Calculated properties

UCu4In (F-43m, cubic) by DFT (PBE) → mass per unit volume 10.24 g/cm³, E_hull (compound itself excluded from the hull) 91 meV atom⁻¹, cohesive energy per atom 3.70 eV per atom, total density of states (TDOS) at EF 0.89 per eV per atom
Cs3Co2O5 (Pm, monoclinic) by r2SCAN+U → mass per unit volume 4.59 g/cm³, E_hull (compound itself excluded from the hull) 28 meV atom⁻¹
CaMn2N2 (I-4m2, tetragonal) by r2SCAN meta-GGA → mass per unit volume 4.52 g/cm³, cohesive energy per atom 4.42 eV per atom, total density of states (TDOS) at EF 0.173 per eV per atom
BeZr6Cl12 (R-3, rhombohedral) by r2SCAN+rVV10 → mass per unit volume 3.70 g/cm³, E_hull (compound itself excluded from the hull) -14 meV atom⁻¹, cohesive energy per atom 4.88 eV per atom
KCuTiS3 (Cmcm, orthorhombic) by r2SCAN meta-GGA → mass per unit volume 3.40 g/cm³, cohesive energy per atom 4.34 eV per atom, total density of states (TDOS) at EF 0.06 per eV per atom
Co9H (P-3m1, trigonal) by r2SCAN meta-GGA → mass per unit volume 8.82 g/cm³, cohesive energy per atom 4.46 eV per atom, total density of states (TDOS) at EF 0.59 per eV per atom
NdTe (Fm-3m) by r2SCAN+rVV10 → mass per unit volume 7.09 g/cm³, E_hull (compound itself excluded from the hull) -66 meV atom⁻¹, total density of states (TDOS) at EF 0.56 per eV per atom [experimental value: density 7.4 g/cm³ (cubic, theoretical density)]
LiPd2Cd (Fm-3m, cubic) by r2SCAN meta-GGA → mass per unit volume 8.93 g/cm³, E_hull (compound itself excluded from the hull) -14 meV atom⁻¹, cohesive energy per atom 3.17 eV per atom, total density of states (TDOS) at EF 0.18 per eV per atom
Rb3Co2O5 (Pm) by r2SCAN+U → mass per unit volume 3.90 g/cm³
KNiO2 (Cmcm, orthorhombic) by r2SCAN+rVV10 → mass per unit volume 3.23 g/cm³, cohesive energy per atom 4.23 eV per atom
La2CoCrO6 (P2_1/c, monoclinic) by r2SCAN meta-GGA → mass per unit volume 7.05 g/cm³, E_hull (compound itself excluded from the hull) 0 meV atom⁻¹, cohesive energy per atom 6.18 eV per atom
SrRh3Sb2 (P6/mmm, hexagonal) by r2SCAN meta-GGA → mass per unit volume 8.70 g/cm³, cohesive energy per atom 4.49 eV per atom, total density of states (TDOS) at EF 0.535 per eV per atom